r2SCAN gives Mg₂IrIn [P4/mmm, tetragonal] a mean Bader basin volume (Mg) of 5.8 Å³, a mean Bader basin volume (Ir) of 31.1 Å³ and a mean Bader basin volume (In) of 30.7 Å³. r²SCAN+rVV10 predicts that BaSrPdGa [R3m, rhombohedral] has a mean Bader basin volume (Ba) of 42.6 Å³, a mean Bader basin volume (Sr) of 38.3 Å³, a mean Bader basin volume (Pd) of 31.6 Å³ and a mean Bader basin volume (Ga) of 29.9 Å³. r2SCAN gives Zr₂MnPd [P4/mmm, tetragonal] a mean Bader basin volume (Zr) of 16.3 Å³, a mean Bader basin volume (Mn) of 19.5 Å³ and a mean Bader basin volume (Pd) of 22.3 Å³. r2SCAN gives Rh₂Al [Pnma, orthorhombic] a mean Bader basin volume (Rh) of 17.8 Å³ and a mean Bader basin volume (Al) of 5.1 Å³. r2SCAN predicts that CmBN₂ [R3̄c, rhombohedral] has a mean Bader basin volume (Cm) of 16.9 Å³, a mean Bader basin volume (B) of 2.0 Å³ and a mean Bader basin volume (N) of 14.4 Å³. r2SCAN gives 6H-SrIrO₃ a mean Bader basin volume (Sr) of 15.7 Å³, a mean Bader basin volume (Ir) of 12.3 Å³ and a mean Bader basin volume (O) of 11.8 Å³. r²SCAN+rVV10 gives Rb₃Mn₂Se₄ [C2/c, monoclinic] a mean Bader basin volume (Rb) of 28.9 Å³, a mean Bader basin volume (Mn) of 14.7 Å³ and a mean Bader basin volume (Se) of 40.9 Å³. r2SCAN gives ScTaSn [P4/nmm, tetragonal] a mean Bader basin volume (Sc) of 12.6 Å³, a mean Bader basin volume (Ta) of 19.9 Å³ and a mean Bader basin volume (Sn) of 32.1 Å³. r²SCAN+U predicts that CrAsO₄ [Imma, orthorhombic] has a mean Bader basin volume (Cr) of 7.8 Å³, a mean Bader basin volume (As) of 7.6 Å³ and a mean Bader basin volume (O) of 14.4 Å³. r²SCAN+rVV10 gives C9H11Cl3N6Pt [P21/m] a mean Bader basin volume (Pt) of 13.5 Å³, a mean Bader basin volume (C) of 11.0 Å³, a mean Bader basin volume (N) of 10.9 Å³, a mean Bader basin volume (H) of 5.2 Å³ and a mean Bader basin volume (Cl) of 29.3 Å³. r2SCAN predicts that Ga7Al [Fm-3m] has a mean Bader basin volume (Ga) of 17.9 Å³ and a mean Bader basin volume (Al) of 14.6 Å³. r²SCAN+rVV10 predicts that ordered Rb₀.₇₅Li₀.₂₅TlCl₂ [C2/m, monoclinic] has a mean Bader basin volume (Rb) of 27.2 Å³, a mean Bader basin volume (Li) of 4.9 Å³, a mean Bader basin volume (Tl) of 33.2 Å³ and a mean Bader basin volume (Cl) of 35.8 Å³. r²SCAN+U predicts that Lu₃Ni₅O₁₂ [Ia3̄d, cubic] has a mean Bader basin volume (Lu) of 11.4 Å³, a mean Bader basin volume (Ni) of 8.7 Å³ and a mean Bader basin volume (O) of 11.9 Å³. r2SCAN gives Pd₂CuAu₄ [C2/m, monoclinic] a mean Bader basin volume (Pd) of 15.2 Å³, a mean Bader basin volume (Cu) of 11.4 Å³ and a mean Bader basin volume (Au) of 17.4 Å³. r2SCAN predicts that Dy₅Ge₃B [P6₃/mcm, hexagonal] has a mean Bader basin volume (Dy) of 17.9 Å³, a mean Bader basin volume (Ge) of 31.7 Å³ and a mean Bader basin volume (B) of 18.6 Å³. r2SCAN gives La₂Ag₁₅In₂ [R3̄m, rhombohedral] a mean Bader basin volume (La) of 23.9 Å³, a mean Bader basin volume (Ag) of 19.6 Å³ and a mean Bader basin volume (In) of 21.6 Å³. r2SCAN predicts that Y₄SiS₃ [Pm3̄m, cubic] has a mean Bader basin volume (Y) of 15.5 Å³, a mean Bader basin volume (Si) of 32.5 Å³ and a mean Bader basin volume (S) of 27.6 Å³. r²SCAN+rVV10 predicts that CuReCl6 [C2/m] has a mean Bader basin volume (Cu) of 10.7 Å³, a mean Bader basin volume (Re) of 13.0 Å³ and a mean Bader basin volume (Cl) of 27.8 Å³. r²SCAN+rVV10 predicts that SnTeS₄ [P2/m, monoclinic] has a mean Bader basin volume (Sn) of 14.7 Å³, a mean Bader basin volume (Te) of 19.4 Å³ and a mean Bader basin volume (S) of 27.4 Å³. r2SCAN predicts that Lu₃O₂F₅ [Pnma, orthorhombic] has a mean Bader basin volume (Lu) of 11.4 Å³, a mean Bader basin volume (O) of 12.7 Å³ and a mean Bader basin volume (F) of 12.5 Å³. r²SCAN+rVV10 predicts that C₁₀H₁₀ClFN₂OS [P1̄, triclinic] has a mean Bader basin volume (F) of 16.5 Å³. r²SCAN+rVV10 predicts that C₆H₈MnN₂O₄S [Cmcm, orthorhombic] has a mean Bader basin volume (N) of 13.1 Å³, a mean Bader basin volume (H) of 4.7 Å³, a mean Bader basin volume (Mn) of 10.5 Å³, a mean Bader basin volume (C) of 10.0 Å³, a mean Bader basin volume (O) of 15.1 Å³ and a mean Bader basin volume (S) of 3.5 Å³. r2SCAN predicts that ScRh₂Cu [P4/mmm, tetragonal] has a mean Bader basin volume (Sc) of 9.3 Å³, a mean Bader basin volume (Rh) of 17.8 Å³ and a mean Bader basin volume (Cu) of 12.6 Å³. r²SCAN+rVV10 gives Sr2Si2Se5 [P21/c] a mean Bader basin volume (Sr) of 19.5 Å³, a mean Bader basin volume (Si) of 11.0 Å³ and a mean Bader basin volume (Se) of 34.1 Å³. r2SCAN gives VPd₃Au₂ [Cmmm, orthorhombic] a mean Bader basin volume (V) of 10.3 Å³, a mean Bader basin volume (Pd) of 16.0 Å³ and a mean Bader basin volume (Au) of 17.7 Å³. r2SCAN gives Ge7Si9 [P1] a mean Bader basin volume (Ge) of 22.9 Å³ and a mean Bader basin volume (Si) of 19.9 Å³. r2SCAN predicts that TiVNi [P4/nmm, tetragonal] has a mean Bader basin volume (Ti) of 10.4 Å³, a mean Bader basin volume (V) of 14.7 Å³ and a mean Bader basin volume (Ni) of 15.1 Å³. r2SCAN predicts that Ti₃Cu₄Si₂ [P6̄2m, hexagonal] has a mean Bader basin volume (Ti) of 10.4 Å³, a mean Bader basin volume (Cu) of 13.7 Å³ and a mean Bader basin volume (Si) of 17.7 Å³. r2SCAN gives Ag₅Br₅F₂ [C2/m, monoclinic] a mean Bader basin volume (Ag) of 19.0 Å³, a mean Bader basin volume (Br) of 30.2 Å³ and a mean Bader basin volume (F) of 14.3 Å³. r²SCAN+rVV10 gives C₄H₈N₂O [P2₁/c, monoclinic] a mean Bader basin volume (C) of 7.3 Å³, a mean Bader basin volume (H) of 5.6 Å³, a mean Bader basin volume (O) of 17.0 Å³ and a mean Bader basin volume (N) of 12.1 Å³. r2SCAN predicts that Ba3Ag2Al4 [C2/m] has a mean Bader basin volume (Ba) of 31.2 Å³, a mean Bader basin volume (Ag) of 33.4 Å³ and a mean Bader basin volume (Al) of 27.5 Å³. r2SCAN predicts that CoNiGa3 [Imma] has a mean Bader basin volume (Co) of 12.5 Å³, a mean Bader basin volume (Ni) of 12.9 Å³ and a mean Bader basin volume (Ga) of 14.1 Å³.